Simulation summary

Task: estimate the r2SCAN result for kesterite ZnAg$_{2}$SiSe$_{4}$.
Answer: shear modulus 16 GPa and Young modulus 44 GPa